First-principles data

Si$_{Hf}$-V$_{Hf}$ in hafnon (HfSiO$_{4}$) (charge 0, spin 1, about C1 symmetry, nucleus: Si with 4 O at 1.59 to 1.67 Å, part of the defect, 3.97 Å from the atom with the most spin) was studied in r²SCAN on HSE06 geometries (remark: the isotropic part lacks core polarization), where its isotropic ²⁹Si hyperfine coupling a equals 0.10 MHz and its axial ²⁹Si hyperfine coupling b (A∥ = a + 2b) equals -0.19 MHz.
Ga on Si's site next to S on C's site in 4H-SiC (space group P63mc) (4H polytype, charge 0, spin 1/2, on the hexagonal site of C and the hexagonal site of Si, about C1 symmetry, nucleus: Si with 4 C at 1.87 to 1.89 Å, 3.1 Å from the atom with the most spin) was studied in DD-PBE0 on HSE06 geometries (remark: may not be the lowest state of this charge; the cell is far too small for this state; sensitive to the k-mesh; rough, as it's sensitive to the k-mesh; the isotropic part lacks core polarization), where its isotropic ²⁹Si hyperfine coupling a equals -34.4 MHz and its axial ²⁹Si hyperfine coupling b (A∥ = a + 2b) equals -1.18 MHz.
Within HSE06 hybrid DFT, Au$_{Si}$-Cr$_{i}$ in Si (charge -1, spin 2, about Cs symmetry, nucleus: Si with 3 Si at 2.34 to 2.36 Å, 1 Au at 2.48 Å and 1 Cr at 2.68 Å, 2.68 Å from the atom with the most spin, mean of 2 alike) (remark: sensitive to the k-mesh; the isotropic part lacks core polarization) is found to have an isotropic ²⁹Si hyperfine coupling a of 33.7 MHz and an axial ²⁹Si hyperfine coupling b (A∥ = a + 2b) of 3.94 MHz.
Within r²SCAN on HSE06 geometries, a vanadium interstitial defect in zincblende SiGe (an ordered alloy, charge +2, spin 3/2, about Td symmetry, nucleus: Si with 4 Ge at 2.40 Å, 6.07 Å from the atom with the most spin, mean of 12 alike) (remark: the isotropic part lacks core polarization) is found to have an isotropic ²⁹Si hyperfine coupling a of -1.29 MHz and an axial ²⁹Si hyperfine coupling b (A∥ = a + 2b) of -0.22 MHz.
Within HSE06 hybrid DFT, Al$_{Si}$-Si$_{N}$ in β-Si$_{3}$N$_{4}$ (charge +1, spin 1/2, on the N site with 3 Si at a mean 1.73 Å, about C1 symmetry, nucleus: Si with 1 N at 1.92 Å, 2 Si at 2.21 Å and 1 Al at 2.49 Å, part of the defect and with the most spin) (remark: this charge is never the stable one; the isotropic part lacks core polarization) is found to have an isotropic ²⁹Si hyperfine coupling a of -260 MHz and an axial ²⁹Si hyperfine coupling b (A∥ = a + 2b) of -73.3 MHz.
Si$_{B}$-V$_{N}$ in hexagonal BN (at the measured lattice, charge +1, spin 1/2, about C2 symmetry, nucleus: Si with 2 N at 1.71 Å, part of the defect, 2.21 Å from the atom with the most spin) was studied in PBEsol on HSE06 geometries (remark: the isotropic part lacks core polarization), where its isotropic ²⁹Si hyperfine coupling a equals 59.6 MHz and its axial ²⁹Si hyperfine coupling b (A∥ = a + 2b) equals -22.4 MHz.
F on O's site next to F on O's site in Si2N2O (space group Cmc21) (charge -1, spin 1/2, about Cs symmetry, nucleus: Si with 3 N at 1.74 to 1.77 Å, 2.94 Å from the atom with the most spin, mean of 2 alike) was studied in DD-PBE0 on HSE06 geometries (remark: this charge is never the stable one; the isotropic part lacks core polarization), where its isotropic ²⁹Si hyperfine coupling a equals -11.3 MHz and its axial ²⁹Si hyperfine coupling b (A∥ = a + 2b) equals -0.85 MHz.
Ge$_{Si}$-Hf$_{Si}$ in alpha-quartz SiO$_{2}$ (space group P3$_{2}$21, No. 154) (charge -1, spin 1/2, about C1 symmetry, nucleus: Si with 4 O at 1.59 to 1.64 Å, 3.08 Å from the atom with the most spin) was studied in HSE06 hybrid DFT (remark: a lower, rearranged state exists; the isotropic part lacks core polarization), where its isotropic ²⁹Si hyperfine coupling a equals -18.2 MHz and its axial ²⁹Si hyperfine coupling b (A∥ = a + 2b) equals -2.21 MHz.